When orthorhombic Rh3SnBi (Pnma) is calculated with r2SCAN, the shear modulus is 52 GPa and the Young's modulus is 139 GPa.
We ran r2SCAN on TiNbFe2CoSi (Cmc21) and found that its mean energy of a set of vacancies is 2.39 eV.
We ran r2SCAN on Al3V3O8 (R-3m) and found that its density is 4.41 g/cm³, its cohesive energy is 6.30 eV/atom and its states at Fermi level is 0.205 per eV per atom.
We ran r2SCAN on the tetragonal BaNb7O9 (001) surface (P4/mmm) and found that its surface energy is 1.10 J/m².
We ran r2SCAN on the (130) surface of CsCuThSe2S (Cmcm) and found that its surface energy is 0.38 J/m².
When cubic PdAsTe (P213) is calculated with r2SCAN, the density is 7.94 g/cm³, the energy above competing phases is 32 meV/atom, the cohesive energy is 3.38 eV/atom and the states at Fermi level is 0.51 per eV per atom.
We ran the study of adsorption in HSE06+D4 (starting from r²SCAN's structures) on the (100) surface plane of orthorhombic chromium molybdate (Cr2Mo3O12) (Pbcn) (slab: large) and found that its adsorption energy of F by HSE06+D4 is 1.20 eV.
When Cs2Ca6Au2SnSb3 (P4mm) is calculated with r²SCAN+rVV10 (remark: with spin-orbit coupling), the energy above competing phases is 57 meV/atom.
When monoclinic ordered CsNaBiTe0.5S1.5 (Pc) is calculated with r²SCAN+rVV10, the bulk modulus is 17 GPa.
We ran r2SCAN on triclinic Ba4Sr4Y4Al3SiO17N2F (P1) and found that its energy of formation is -3.17 eV per atom.
We ran r²SCAN+rVV10 on cubic Rb2HgSe (Fm-3m) and found that its energy of formation is -0.92 eV per atom.
When the (210) surface plane of cubic manganese pyroantimonate (Mn2Sb2O7) (Fd-3m) is calculated with r²SCAN+U (remark: perhaps lowered by a distortion), the surface energy is 1.15 J/m².
When CuNi4O5 (C2/m) is calculated with r²SCAN+U, the largest atomic moment is 1.65 μB, the magnetisation is 0.00 T and the lead of parallel spins over the best other order is -97 meV per magnetic atom.
When the (221) surface plane of cubic gallium nitride (GaN) (Pm-3n) is calculated with r2SCAN, the surface energy is 1.33 J/m².
When K4W3Mo3O20 (P21) is calculated with r²SCAN+U+rVV10, the net moment is 0.00 μB per atom.
We ran r2SCAN on the tetragonal Sr5Sn2O9 (111) surface (P42/mnm) and found that its surface energy is 1.11 J/m².
When tetragonal Re5Al8 (I4/mmm) is calculated with r2SCAN, the volume is 14.2 Å³ per atom.
When orthorhombic manganese dioxide (MnO2) (Pnma) is calculated with r²SCAN+rVV10, the shear modulus is 89 GPa and the Young's modulus is 233 GPa.
We ran r2SCAN on Cu2MgSiTe4 (I-42m) and found that its volume is 27.7 Å³ per atom.
When triclinic La8Bi7IO32 (P1) is calculated with r2SCAN, the density is 7.46 g/cm³, the energy above competing phases is 48 meV/atom and the cohesive energy is 5.01 eV/atom.
We ran r2SCAN on NaSiBO4 (Cc) and found that its hole self-trapping energy is 0.96 eV and its depth of the self-trapped hole's level is 2.46 eV.
We ran HSE06 on tetragonal LiCa2YO4 (I41/amd) and found that its computed band gap is 5.48 eV.
We ran r²SCAN+rVV10 on orthorhombic Nb6I13F (Cmc21) and found that its volume is 34.5 Å³ per atom.
When the (001) surface of TiO2 (C2/m) (on: cation) is calculated with r²SCAN+U, the adsorption energy of H2O on a metal or metalloid ion is -0.79 eV, the adsorption energy of NH3 on a metal or metalloid ion is -1.03 eV and the adsorption energy of H2O on a metal or metalloid ion less that of NH3 is 0.24 eV.